Simulation summary

According to r2SCAN, Ag3Te in Pm-3m has an energy of formation of 0.02 eV per atom. According to LDA, Ba1 N2 O4 Sr1 Ta2 in Cm (remark: doubtful: it includes the strain energy of another functional's geometry) has an energy of formation of -2.73 eV per atom. At the SevenNet-0 (machine-learned potential) level, Cs2RbNbOF5 in I4mm shows an energy of formation of -2.77 eV per atom. At the PET-OMat-S+D3(BJ) (machine-learned potential) level, In1 Sb1 Se1 in Cm shows an energy of formation of -0.26 eV per atom. According to r2SCAN, Ag4 Cu1 in P4/mmm has an energy of formation of 0.05 eV per atom. At the r2SCAN level, Ru1 V2 in Cmcm shows an energy of formation of -0.37 eV per atom. According to PBEsol+D3, a 2D form of As1 Se2 in C2/m (1 layer) (remark: doubtful: it includes the strain energy of another functional's geometry) has an energy of formation of 0.07 eV per atom. At the r2SCAN level, Ga2 Pd1 Sr1 Zn1 in I$\bar{4}$m2 shows an energy of formation of -0.56 eV per atom. According to LDA, Bi2 Sb2 Se3 Te3 in P2/m (remark: doubtful: it includes the strain energy of another functional's geometry) has an energy of formation of -0.21 eV per atom. According to MACE-MPA-0+D3(BJ) (machine-learned potential), Sn3S4Se2 in P3m1 has an energy of formation of -0.50 eV per atom. According to PBEsol, As3 Ba4 P1 Pt8 in C222 has an energy of formation of -0.75 eV per atom. According to r2SCAN, Fe1 Ga4 In4 Ru3 in Imm2 (remark: doubtful: it includes the strain energy of another functional's geometry) has an energy of formation of -0.02 eV per atom. At the HSE06 level, Ba3 Pd4 Sr1 Te4 in C2 shows an energy of formation of -1.43 eV per atom. At the HSE06 level, Pd4 Pt1 Ru1 Sc8 Zn2 in C2/m shows an energy of formation of -0.92 eV per atom. According to SevenNet-l3i5 (machine-learned potential), In1 O1 P1 Zn1 in Pmc2$_{1}$ has an energy of formation of -0.72 eV per atom. At the LDA level, Al1 Ru3 Ti2 in P4/mmm (remark: doubtful: it includes the strain energy of another functional's geometry) shows an energy of formation of -0.74 eV per atom. According to SCAN, Mg5 S1 Se4 in Imm2 (remark: doubtful: it includes the strain energy of another functional's geometry) has an energy of formation of -1.48 eV per atom. According to LDA, LaY3S6 in P21/m (remark: doubtful: it includes the strain energy of another functional's geometry) has an energy of formation of -2.30 eV per atom. According to vdW-DF2, Pb3 Se2 Te1 in P$\bar{3}$m1 (remark: doubtful: it includes the strain energy of another functional's geometry) has an energy of formation of -0.52 eV per atom. According to PBEsol, As2 La1 Pd2 Sr1 in P$\bar{3}$m1 has an energy of formation of -1.13 eV per atom. At the PBEsol level, Pt2 Rh1 Zn1 in I4/mmm shows an energy of formation of -0.24 eV per atom. According to r2SCAN, Cd2 Ge4 Mn3 Re3 in Cmmm has an energy of formation of 0.16 eV per atom. At the r²SCAN+rVV10 level, a sheet of rhombohedral CrCl3 in R-3 (1 layer) shows an energy of formation of -1.51 eV per atom. At the RPA@r²SCAN level, Co1 F6 Li1 Mg1 Na1 in R3 shows an energy of formation of -3.01 eV per atom. At the PET-OMAD-S (machine-learned potential) level, Br2 I4 K1 Nb1 Rb1 in C2 shows an energy of formation of -1.17 eV per atom. According to PET-MAD-S 1.6 (machine-learned potential), As1 Cu1 Ga2 Te2 in I$\bar{4}$m2 has an energy of formation of -0.38 eV per atom. According to PET-OMAD-S (machine-learned potential), RhZn in Pm-3m has an energy of formation of -0.38 eV per atom. According to r2SCAN, HfTi2Se in Cmcm has an energy of formation of -0.74 eV per atom. At the PBEsol level, Ag3 Au1 K4 S8 Zr2 in C2 shows an energy of formation of -1.02 eV per atom. At the PBEsol level, Ca1 O2 in Pna2$_{1}$ shows an energy of formation of -2.09 eV per atom. When Ca1 O2 (C11, I4/mmm) is measured, the formation enthalpy is -652.7 kJ/mol, or -2.255 eV/atom (298.15 K). According to HSE06, Co1 Cu1 Sn2 in P$\bar{6}$m2 (remark: doubtful: it includes the strain energy of another functional's geometry) has an energy of formation of 0.17 eV per atom. At the HSE06 level, Al4 As4 Ga3 In1 Sb4 in P1 shows an energy of formation of -0.36 eV per atom.